First-principles data

With r²SCAN, we obtain for a Ga atom (bonded to 4 O; 3.23 Å from the defect) at interstitial H (charge -1; as H on metal; nearest metals Zn at 1.7 Å, Ga at 1.7 Å, Zn at 2.7 Å, Ga at 3.2 Å and Ga at 3.2 Å) in InGaZnO4 in the amorphous state (remark: such values missed their lab check; a learned potential made the glass; usually not the lowest form at this charge; the sign means little, as η is near 1) a quadrupole interaction constant C_Q of the ⁷¹Ga nucleus of 11.0 MHz and an EFG asymmetry parameter η of 0.96.